First-principles data

| Compound | Space group | Functional | ⟨V_Bader⟩(Ni) [Å^3] | ⟨V_Bader⟩(In) [Å^3] |
|---|---|---|---|---|
| NiIn2 | Fddd, no. 70 | r2SCAN meta-GGA | 14.5 | 20.1 |